DFT results

compound	space group	theory	result
CuRhNi2Al2	Amm2	MACE-MPA-0 (machine-learned potential)	lowest Γ-point phonon frequency excluding acoustic modes (imaginary reported as negative) 123.7 cm-1
Ti2MoRh	Fm-3m	r2SCAN	mean atomic volume 15.1 Å³/atom